With r2SCAN on HSE06 geometries, we obtain for Taᵢ in Si-I (charge +2, spin 3/2, about Td symmetry, nucleus: Si with 4 Si at 2.35 to 2.36 Å, 6.1 Å from the atom with the most spin, mean of 24 alike) (remark: sensitive to the k-mesh; the isotropic part lacks core polarization) a ²⁹Si isotropic hf coupling (Axx + Ayy + Azz)/3 of -2.03 MHz and a ²⁹Si anisotropic HFCC A_aniso (A∥ = A_iso + 2A_aniso) of -0.36 MHz.
With r2SCAN on HSE06 geometries, we obtain for the (V_O–V_O) defect complex in alpha-quartz SiO₂ (charge +1, spin 1/2, about C1 symmetry, nucleus: Si with 2 O at 1.64 Å and 1 Si at 2.41 Å, with the most spin) (remark: this charge is never the stable one; the isotropic part lacks core polarization) a ²⁹Si isotropic hf coupling (Axx + Ayy + Azz)/3 of -731 MHz and a ²⁹Si anisotropic HFCC A_aniso (A∥ = A_iso + 2A_aniso) of -63.5 MHz.
Calculations on the (V_Si–C_Si) defect complex in 4H-SiC (P6₃mc) (4H polytype, charge -3, spin 1/2, on the hexagonal site of Si and the quasi-cubic site of Si, about Cs symmetry, nucleus: Si with 4 C at 1.86 to 1.92 Å, 1.88 Å from the atom with the most spin, mean of 2 alike) with hybrid DFT (HSE06) (remark: the isotropic part lacks core polarization) yield a ²⁹Si isotropic hf coupling (Axx + Ayy + Azz)/3 of 39.1 MHz and a ²⁹Si anisotropic HFCC A_aniso (A∥ = A_iso + 2A_aniso) of 1.22 MHz.